Simulation summary

Q: What does HSE06 give for the (010) surface of BaO3 (Aea2) (14.3 Å film)?
A: The computed band-gap energy is 4.3 eV.

Q: What does PBEsol+DMFT give for TaRuCoGa (#216)?
A: The largest long-lived d-shell local moment in the paramagnetic state is 0.555 μB and the largest instantaneous d-shell moment m_inst is 1.485 μB.

Q: What does MACE-MPA-0 (machine-learned potential) give for HfTi3C2N2 (R3m)?
A: The Hill-averaged shear modulus GH is 186.7 GPa, the isotropic Young's modulus in the Voigt–Reuss–Hill (VRH) scheme is 456.8 GPa, the stiffness matrix element C11 is 512.2 GPa, the stiffness matrix element C12 is 140.8 GPa, the stiffness matrix element C13 is 165.7 GPa and the stiffness matrix element C33 is 506.6 GPa.

Task: estimate the HSE06 result for a (110)-oriented film of RuPt3 (slab thickness ca. 10 Å, Miller indices {100} referred to the underlying cubic lattice).
Answer: vacuum work function 5.5 eV